Computed values

1. ZnAl₃ZrN₅ in P3m1: r2SCAN total magnetic moment per atom 0.00 μB/atom
2. RbAuTe in Pmma: PBE total magnetic moment per atom 0.00 μB/atom
3. LiScBr₂ in P6₃/mmc: r2SCAN total magnetic moment per atom 0.00 μB/atom
4. BaU₂Au₆ in P6/mmm: PBE total magnetic moment per atom 0.00 μB/atom
5. Tl₂CuBeF₆ in P1̄: r2SCAN total magnetic moment per atom 0.10 μB/atom
6. Er₅Ru₂Zn₂ in I4/mmm: r2SCAN (remark: 4f moments left out; the magnetic order is undecided) total magnetic moment per atom 0.05 μB/atom
7. V₂OSe₂ in I4/mmm: r2SCAN total magnetic moment per atom 0.00 μB/atom
8. Co₃OF₅ in P1: PBE+U total magnetic moment per atom 0.44 μB/atom
9. RbLuS₂ in P6₃/mmc: r2SCAN total magnetic moment per atom 0.00 μB/atom
10. KRu(SO₄)₂ in R3̄: r2SCAN (remark: the magnetic order is undecided) total magnetic moment per atom 0.00 μB/atom
11. Cs2AuI7 in I4/mmm: r2SCAN+rVV10 total magnetic moment per atom 0.00 μB/atom
12. H2Si2O3 in I213: r2SCAN total magnetic moment per atom 0.00 μB/atom